Simulation summary

PBE+U gives MnCrGaO4 (space group Imma) a lattice parameter a of 6.093 angstrom, a lattice parameter b of 6.322 angstrom and a c lattice constant of 8.306 angstrom.